DFT results

According to PET-OMat-S (machine-learned potential), MgO2 (I41/amd) has a ΔE relative to R$\bar{3}$m of 632.3 meV per atom.

According to revPBE, Mg$_3$O$_4$Zn (Pm$\bar{3}$m, no. 221) (remark: doubtful: it includes the strain energy of another functional's geometry) has a ΔE relative to R$\bar{3}$m of -3.25 meV per atom.

At the EAM (force field) level, Ni3Fe (Pmmn) shows a ΔE relative to R$\bar{3}$m of -27.17 meV per atom.

According to PW91, HfO$_4$Zr (P2$_1$/c, no. 14) (remark: doubtful: it includes the strain energy of another functional's geometry) has a ΔE relative to R$\bar{3}$m of -39.61 meV per atom.

According to DFT (PBEsol), AlN$_2$Sc (Pna2$_1$, no. 33) has a ΔE relative to R$\bar{3}$m of 49.94 meV per atom.